{"formula": "TlLuO2", "sg": "R-3m", "xc": "DFT (r2SCAN)", "enthalpy of formation [eV atom⁻¹]": -2.56}
{"formula": "MgSiF6", "sg": "P312", "xc": "DFT (r2SCAN)", "enthalpy of formation [eV atom⁻¹]": -3.58}